Task: estimate the DFT-r2SCAN result for potassium tetrahydridozincate (K2ZnH4) (space group Pnma).
Answer: strongest infrared line 626 cm-1, strongest infrared line's intensity 1176 km/mol, total infrared intensity 6940 km/mol and highest polar longitudinal frequency 1591 cm-1

Task: estimate the DFT-r2SCAN result for Mg6 O8 Ti1 (space group Fm-3m).
Answer: strongest infrared line 393 cm-1, strongest infrared line's intensity 5142 km/mol, total infrared intensity 10531 km/mol and highest polar longitudinal frequency 736 cm-1

Task: estimate the r2SCAN+rVV10 and r2SCAN result for As1 Au1 Se1 (space group Pca2_1).
Answer: strongest infrared line 257 cm-1, strongest infrared line's intensity 51.1 km/mol, total infrared intensity 207 km/mol and highest polar longitudinal frequency 261 cm-1

Q: What does DFT-r2SCAN give for BiInO3 (space group Pnma)?
A: The strongest infrared line is 352 cm-1, the strongest infrared line's intensity is 882 km/mol, the total infrared intensity is 4799 km/mol and the highest polar longitudinal frequency is 594 cm-1.

Task: estimate the DFT-r2SCAN result for O11 Sr4 Zr4 (space group P1).
Answer: strongest infrared line 490 cm-1, strongest infrared line's intensity 2510 km/mol, total infrared intensity 28270 km/mol and highest polar longitudinal frequency 782 cm-1

Q: What does DFT-r2SCAN give for Ba1 Hg1 O2 (space group R-3m)?
A: The strongest infrared line is 604 cm-1, the strongest infrared line's intensity is 1020 km/mol, the total infrared intensity is 1719 km/mol and the highest polar longitudinal frequency is 707 cm-1.

Task: estimate the r2SCAN+rVV10 and r2SCAN result for Cd1 Se1 Te4 Zn4 (space group Imm2).
Answer: strongest infrared line 176 cm-1, strongest infrared line's intensity 238 km/mol, total infrared intensity 1438 km/mol and highest polar longitudinal frequency 226 cm-1

Q: What does DFT-r2SCAN give for Ag1 S1 Tl1 (space group Pnma)?
A: The strongest infrared line is 208 cm-1, the strongest infrared line's intensity is 360 km/mol, the total infrared intensity is 1005 km/mol and the highest polar longitudinal frequency is 265 cm-1.

Q: What does r2SCAN+rVV10 and r2SCAN give for Bi1 Ga1 Te1 (space group Cm)?
A: The strongest infrared line is 175 cm-1, the strongest infrared line's intensity is 93.3 km/mol, the total infrared intensity is 275 km/mol and the highest polar longitudinal frequency is 235 cm-1.

Q: What does r2SCAN+rVV10 and r2SCAN give for cuprous bromide-IV (space group P4/nmm)?
A: The strongest infrared line is 74 cm-1, the strongest infrared line's intensity is 61.4 km/mol, the total infrared intensity is 80.3 km/mol and the highest polar longitudinal frequency is 186 cm-1.
Measurements on CuBr (F-43m) find a zone-centre LO phonon of 169 cm⁻¹ (from spacing of broad-band emission structure, low temperature, luminescence phonon structure).

Q: What does DFT-r2SCAN give for F12 O1 Tl2 Zr3 (space group R-3m)?
A: The strongest infrared line is 450 cm-1, the strongest infrared line's intensity is 1583 km/mol, the total infrared intensity is 7798 km/mol and the highest polar longitudinal frequency is 673 cm-1.

Q: What does DFT-r2SCAN give for La1 Mg3 P3 (space group P6_3/mmc)?
A: The strongest infrared line is 259 cm-1, the strongest infrared line's intensity is 2198 km/mol, the total infrared intensity is 4711 km/mol and the highest polar longitudinal frequency is 441 cm-1.